First-principles data

ZnMg2O3 in P4/nmm, under uniaxial strain of +1.5% in the [100] direction by PET-OMat-S (machine-learned potential) => E_strained − E_unstrained 1.594 meV/atom, axial stress under uniaxial loading (tensile positive) 3.475 GPa
Pd2PtSn in P4/mmm, -4.5% biaxial strain in the (001) plane by r²SCAN => density of states within about 0.2 eV of the Fermi energy 0.191 states/eV per atom, Fermi velocity averaged over the Fermi surface 3.601 10⁵ m/s, E_strained − E_unstrained 61.15 meV/atom, ⟨σ∥⟩ (tension positive) -14.83 GPa
InAgCa2 in P4/mmm by TPSS => volume per atom 26.8 Å3/atom
In3AlS6 in Cm, +1.2% shear strain between [100] and [010] by DD-r²SCANH (remark: doubtful: the cells may differ in a second way, such as a distortion that only some of them made, so their differences needn't come from the stated change) => calculated minimum direct band gap 2.269 eV
Pd4Mo in R-3m, (0001)-plane biaxial strain: +0.75% by MEAM (force field) => lowest Γ-point phonon frequency excluding acoustic modes (imaginary reported as negative) 60.02 1/cm
HfSn3S6Se2 in R-3m by GGA-PBEsol => conduction-band effective mass 0.42 m_0
B2AsP in P3m1, SL with (m, n) = (3, 3) by PET-MAD-S 1.6 (machine-learned potential) => mean κ_lat (T = 300 K) 297.3 W m⁻¹ K⁻¹, lattice contribution to the thermal conductivity normal to the c axis at 300 K 394.9 W m⁻¹ K⁻¹, κL,c(300 K) 102.2 W m⁻¹ K⁻¹, isotopically pure lattice thermal conductivity κ_pure at 300 K, averaged over x, y and z 316.8 W m⁻¹ K⁻¹
Sr2CoAuP in P4/mmm by GGA-PBEsol => density of states within about 0.2 eV of the Fermi energy 0.527 states/eV per atom, c11 108.7 GPa, c12 15.02 GPa, c13 0.55 GPa, c33 219.0 GPa, c44 -0.04 GPa